OFR2 predicts that KAgPtF$_6$ (potassium silver platinum fluoride) (P312, no. 149) ((0001) biaxial strain, ε = +2%) has a volume per atom of 17.1 Å³ per atom.
DFT (r2SCAN) gives double perovskite SFMO (I4/m, no. 87) a lattice parameter a of 5.566 Å, a lattice parameter c of 7.939 Å, a density of 5.713 g/cm3 and an average nearest-neighbor distance of 2.089 Å. As measured, Sr2FeMoO6 (I4/m) has a = 5.57 Å (double perovskite) and a density of 5714 kg/m³ (tetragonal double perovskite).